Computed values

the gas-phase dissociative ionization e⁻ + V(SH)4 → V(SH)3⁺ + SH + 2 e⁻; r2SCAN-D4//ωB97X-D3(BJ) (remark: not checked against measurements); minimum energy thermochemically required for the reaction at 0 K: 10.82 eV
gaseous n-C3F7, name: heptafluoropropyl radical; ωB97M-V//ωB97X-D3(BJ); C 2p contribution to the hole orbital after ionisation without geometry relaxation: 58 %; F 2p contribution to the hole orbital after ionisation without geometry relaxation: 27 %; C 2s contribution to the hole orbital after ionisation without geometry relaxation: 10 %; ionized-orbital character not attributable to occupied free-atom shells (vertical ionization): 6 %; root-mean-square orbital radius r_rms of the electron removed by vertical ionization: 1.4 Å